Computed values

1. MnNbOF5·4H2O (space group P21), (010) surface: r2SCAN+U+rVV10 specific surface energy 0.20 J m⁻²
2. NaGaSn2N4 (space group I-42m): HSE06 hybrid DFT calculated direct gap E<sub>g</sub>^dir 1.58 eV, calculated band-gap energy (incl. SOC) 1.57 eV
3. Sr<sub>2</sub>RuH<sub>6</sub> (space group Fm-3m): r2SCAN, quasi-harmonic to first order average linear CTE at 300 K (r2SCAN) 16.9 ppm/°C, thermodynamic Gruneisen parameter γ<sub>th</sub> at T = 300 K from the r2SCAN meta-GGA 1.46, r2SCAN thermal pressure coefficient at 300 K 2.45 MPa/K
4. Cs<sub>4</sub>CrSe<sub>4</sub> (space group P4<sub>2</sub>/nmc): r2SCAN+rVV10 crystal density 4.19 g/cm³, E<sub>hull</sub> (compound itself excluded from the hull) -16 meV per atom, cohesive energy 3.17 eV atom⁻¹
5. YSb<sub>3</sub>Te<sub>6</sub> (space group P2<sub>1</sub>/m): r2SCAN meta-GGA atomic volume 34.6 Å3/atom
6. Zr<sub>3</sub>V<sub>4</sub>Fe<sub>2</sub> (space group P-1): GGA-PBEsol atomic volume 15.1 Å3/atom
7. SbPO<sub>2</sub>F<sub>6</sub> (space group P-1): r2SCAN+rVV10 calculated bandgap 5.60 eV
8. Li3P11 (space group R3): derived from diffusion Monte Carlo on cohesion (with LDA's fixed nodes) and from the RPA on formation and cohesion (on r2SCAN's orbitals) RPA underestimate of E<sub>coh</sub> 0.01 eV atom⁻¹
9. Ta2VC2 (space group R-3m): r2SCAN meta-GGA magnetization M 0.00 Bohr magnetons per atom
10. D019 WIr<sub>3</sub> (space group P6<sub>3</sub>/mmc): r2SCAN+rVV10 magnetization M 0.00 Bohr magnetons per atom
11. YMnAl (space group Imma): PBEsol+DMFT at 600 K with a fixed double counting, paramagnetic PM-state E<sub>gap</sub> (DMFT) 0.0 eV, largest single-axis instantaneous local moment from dynamical mean-field theory 3.47 μB, DMFT long-time local moment along one axis in the paramagnetic state, maximum over sites 3.20 μB
12. Zr2Ir (space group I4/mcm): r2SCAN meta-GGA modulus of rigidity (G) 35 GPa, Young's modulus E 96 GPa